WF₆ on GaN(0001) where there are three Cl to every four outermost Ga atoms, adsorbed without dissociation, 0.95/nm²; r2SCAN+rVV10 (remark: the slab has an unscreened polarization field); deformation energy of the surface: 0.00 eV; molecular deformation energy on adsorption: 0.00 eV; interaction energy (E_int) of the distorted fragments, adsorbate and surface: -0.26 eV; nonlocal correlation contribution to the adsorption energy (dispersion): -0.20 eV
Al(CH₃)₂Cl* + Ti(CH₃)Cl₃* → Al(CH₃)₂Cl₂* + Ti(CH₃)Cl₂* on Al₃Ti(110) (Al termination); rev-vdW-DF2 (remark: this method puts whole depositions too far uphill; an adsorbate has partly split); reaction energy with each species adsorbed separately: 0.27 eV
CpH(ads) → Cp(ads) + H(ads) on Cu(111); harmonic transition-state theory on RPBE//rev-vdW-DF2 (remark: the reactant is unbound in this method, so this means little); lg(k_fwd/s⁻¹) at 200 °C: 6.6; lg(k_fwd/s⁻¹) at 300 °C: 7.7; lg(k_fwd/s⁻¹) at 400 °C: 8.6
non-crystalline Al₂O₃ carrying 7.2 OH per nm² of surface, C atom (in a molecule with no bond to the surface; bonded to H and 2 C; one of 5 alike) of intact adsorbed PhSH, at a coverage of 0.90/nm²; PBEsol ΔSCF on r2SCAN+rVV10 geometries (remark: not checked against measurements; one small patch, and a learned potential made the glass; the surface is metastable, as it has a lower form); core-level C 1s binding-energy shift (relative to C bonded to H and 2 C in gaseous PhSH, a mean over 5 such atoms): -0.28 eV
4H-SiC (P63mc), Cl on C's site next to interstitial F, on the quasi-cubic site of C, net spin 0 μB at charge +2 and 1 μB at charge +1; DD-r2SCAN (remark: such values missed their lab check); vertical luminescence energy for conduction-band electron capture, initial defect charge +2: 0.68 eV; vertical excitation energy from the defect level to the CBM, initial charge state +1: 1.87 eV; vertical transition energy for radiative hole capture, initial charge state +1: 1.63 eV; vertical excitation energy from the VBM to the defect level, initial charge state +2: 2.82 eV
TiN(111) where the next N layer is entirely NH, reaction N-H* + SiCl4 → N-SiCl3* + HCl (first ligand exchange), 0.93 nm² surface cell; transition-state theory on rev-vdW-DF2//r2SCAN+rVV10 (remark: r2SCAN+rVV10 missed its lab check on barriers; a higher saddle may lie on the way); log10 r (r in s⁻¹ per free site), from the gas phase at 1 Torr and 100 °C: -8.7; log10 r (r in s⁻¹ per free site), from the gas phase at 1 Torr and 200 °C: -6.7; log10 r (r in s⁻¹ per free site), from the gas phase at 1 Torr and 300 °C: -5.3; log10 r (r in s⁻¹ per free site), from the gas phase at 1 Torr and 400 °C: -4.3; log10 of the rate constant in s⁻¹ from the adsorbed state at 100 °C: -1.9; log10 of the rate constant in s⁻¹ from the adsorbed state at 200 °C: 1.0
non-crystalline Ga-Zn oxide of metal composition Ga:Zn = 2:1, O atom (bonded to 3 Ga; 2.79 Å from the defect) (the higher in coupling of 2 such) at an O vacancy with two H 3.4 and 5.8 Å away (charge +2; as one H on metal and a hydroxyl; the missing O was bonded to 2 Ga and 1 Zn; the metals nearest to the vacant site are Ga at 1.7 Å, Ga at 2.0 Å, Zn at 2.2 Å, Ga at 3.3 Å and Zn at 3.4 Å); LAK on r2SCAN geometries (remark: such values missed their lab check; a learned potential made the glass; includes a lasting rearrangement of the glass); ¹⁷O quadrupole coupling constant (C_Q): 6.01 MHz
bixbyite O₃Y₂, Zn-on-Y substitution, charge 0, spin 1/2, on the Y site with 6 O at a mean 2.28 Å, about C1 symmetry, nucleus: Y with 6 O at 2.23 to 2.37 Å, 2.37 Å from the atom with the most spin; PBEsol on HSE06 geometries (remark: a lower, rearranged state exists; the isotropic part lacks core polarization); isotropic part of the ⁸⁹Y hyperfine tensor: 4.01 MHz; anisotropic ⁸⁹Y hyperfine parameter b (A∥ = a + 2b): 0.08 MHz
1L AgBiP₂Se₆ (CuInP₂S₆ prototype), P↑, relaxed from a polar initial configuration; DFT-LDA (remark: not checked against measurements); VB edge position relative to E_vac on the upper side: -5.637 eV; energy of the conduction band bottom with the top-side vacuum level set to zero: -4.263 eV
CHC* → CH* + C* on Al-terminated NiAl(100); r2SCAN+rVV10//rev-vdW-DF2 (remark: the same calculation in rev-vdW-DF2 missed its lab check); activation energy from the adsorbed reactant: 1.56 eV
amorphous In-Ga-Zn oxide (In:Ga:Zn = 3:2:1), O atom (bonded to 2 In and 1 Ga at 1.86 to 2.20 Å), defect-free, quenched sample 5; r2SCAN with semicore states (remark: such values missed their lab check; a learned potential made the glass); ¹⁷O quadrupole coupling constant (C_Q): 4.36 MHz
reaction AlH3(N(CH3)3)* → AlH3* + N(CH3)3* on Al-terminated γ-TiAl(110) precovered with 3.7 CH3CH(CH3)O per nm², surface cell area 1.37 nm²; harmonic transition-state theory on RPBE//rev-vdW-DF2 (remark: the layer rearranges into a higher form than its reference, and a lower one may exist; it may split as it lands; the search may have missed a lower arrangement of the layer; the barrier may be far too high, as the top wasn't joined to the reactant; no saddle, as the path falls straight to the products; may be too fast, as any rise to the separated fragments isn't counted; the reactant is unbound in this method, so this means little); lg(k_fwd/s⁻¹) at 200 °C: 9.8; lg(k_fwd/s⁻¹) at 300 °C: 10.6; lg(k_fwd/s⁻¹) at 400 °C: 11.1
CH₃CH(CH₃)OH(ad) → CH₃CH(CH₃)O(ad) + H(ad) on EtCp/Ir(111) (EtCp precoverage 1.9 × 10¹⁴ cm⁻²), surface cell area 1.61 nm²; harmonic transition-state theory on r2SCAN+rVV10//rev-vdW-DF2 (remark: the same calculation in rev-vdW-DF2 missed its lab check on clean surfaces' barriers; may be too fast, as any rise to the separated fragments isn't counted); lg(k_fwd/s⁻¹) at 200 °C: 8.3; lg(k_fwd/s⁻¹) at 300 °C: 8.9; lg(k_fwd/s⁻¹) at 400 °C: 9.4
α-cristobalite SiO2(101) with 4.9 single silanols per nm², C atom (in C9H17N2O3Ti; bonded to H, O and 2 C; one of 2 alike) of the adsorbed product of the step O-Ti(C5H5)(NMe2)2* + O3 → O-Ti(NMe2)2(C5H5O3)* (earlier: TiCp(NMe2)3 binds at O-H and loses NMe2 as HNMe2), coverage 0.61 per nm²; r2SCAN ΔSCF on r2SCAN+rVV10 geometries (remark: its lab check passed, but had no case like this; the product may have lower forms); C 1s core-level binding energy (CLBE, from the surface's pre-adsorption vacuum level, aligned to one measured peak): 291.96 eV
RuTi (Pm3̄m), vacancy-mediated migration of Nb, substitutional on the Ti site, paired with V_Ti; optB86b-vdW on r2SCAN geometries (remark: not checked against measurements); solute–vacancy binding energy (positive = attractive): 0.16 eV
Si(111) with one Si-Cl bond per outermost atom, of which 7.8 per nm² are converted to Si-F, recoil ejection of F from the surface, T = 0 K, cell area A = 1.15 nm², E_recoil = 6.741 eV, outward and ⊥ surface, outermost F bound to 1 surface Si, single trajectory; r2SCAN molecular dynamics; instantaneous Ek of F in the surface-normal direction at 6.85 fs: 4.94 eV; instantaneous Ek of F in the surface-normal direction at 15.34 fs: 2.92 eV; instantaneous Ek of F in the surface-normal direction at 26.68 fs: 1.56 eV; instantaneous Ek of F in the surface-normal direction at 39.22 fs: 0.94 eV; instantaneous Ek of F in the surface-normal direction at 58.15 fs: 0.60 eV
gaseous Ir(OH)2, name: dihydroxoiridium; binary-encounter-Bethe (BEB) theory on G0W0 levels//ωB97X-D3(BJ) (remark: not checked against measurements; a ground state's spin is unsure; spin-contaminated); electron-impact TICS at 10 eV: 0.237 Å²; electron-impact TICS at 12 eV: 1.03 Å²; electron-impact TICS at 15 eV: 2.42 Å²; electron-impact TICS at 20 eV: 4.72 Å²; electron-impact TICS at 30 eV: 7.80 Å²; electron-impact TICS at 50 eV: 10.3 Å²
AlSc (Pm3̄m), vacancy-mediated migration of Cr, substitutional on the Al site, paired with V_Al; r²SCAN (remark: not checked against measurements; the whole cell distorts, so it may depend on the cell's size; an upper bound; activation energies built on it missed their lab check); 3D migration barrier: 2.81 eV; highest transition-state energy among the impurity hops, referenced to the ground-state impurity–vacancy complex: 1.60 eV
amorphous HfO2 on monolayer WSe2, added F atom (bonded to 1 Hf at 1.94 Å; 0.5 Å into the amorphous HfO2 from the interface) at an O vacancy with added F (charge +1; 0.5 Å into the amorphous HfO2 from the interface) in a stack; PBEsol ΔSCF on HSE06+D3(BJ) geometries (remark: atoms' shifts narrowly missed their lab check; one small model of the interface; includes a wider rearrangement of the stack; atoms move off their sites); F 1s binding energy referenced to the valence band maximum of monolayer WSe₂, single-line calibrated: 683.72 eV
C-type O₃Sc₂, Al-on-Sc substitution, Sc site surrounded by 6 O atoms averaging 2.12 Å away, m_tot(q = 0) = 0 μB, m_tot(q = -1) = 1 μB; r²SCAN (remark: one charge would lose its carrier to a band; this method missed its lab check); trap level Et − Ev (−/0): 4.69 eV; trap depth Ec − Et (−/0): -0.25 eV
bulk crystalline InF₃ (R-3c), etch reaction InF3(s) + 3 Hacnac(g) → In(acnac)3(g) + 3 HF(g) (acnac = 4-iminopent-2-en-2-olate); RPBE//r2SCAN+rVV10 (remark: only r2SCAN+rVV10 has a lab check's verdict); ΔE_overall per atom removed: 1.80 eV
rutile O₂Ti, Tc-on-Ti substitution, spin state with total moment 3 μB for defect charge 0 and 2 μB for defect charge -1; DD-r2SCAN (remark: depends on the cell's size; the host also self-traps holes; such values missed their lab check); vertical transition energy for radiative hole capture, initial charge state -1: 2.18 eV
ordered Hf₀.₅Zr₀.₅O₂ (Cmmm), Co-on-Hf substitution; HSE; d_min(Co–O), q = -2: 2.11 Å; distance of the Co atom from the lattice site, charge -2: 0.00 Å; d_min(Co–O), q = -3: 2.15 Å; distance of the Co atom from the lattice site, charge -3: 0.00 Å
CH₃ on RuAl(100) with Al termination and an Cl precoverage of 5.6 per nm², surface cell area 1.07 nm²; rev-vdW-DF2 (remark: the search may have missed a lower arrangement of the layer); total net Bader charge summed over the adsorbate atoms: -0.71 e; work function change upon adsorption, ΔΦ: 0.08 eV; wavenumber of the stiffest harmonic adsorbate mode: 3015 cm-1